Calculations on tetragonal Ag2 F2 S1 Sr2 Te1 (P4mm, tetragonal) with DFT-r2SCAN yield a bulk modulus K of 58 GPa.

Calculations on tetragonal Ga1 Nb1 Pd6 (P4/mmm, tetragonal) with DFT-r2SCAN yield a bulk modulus K of 193 GPa.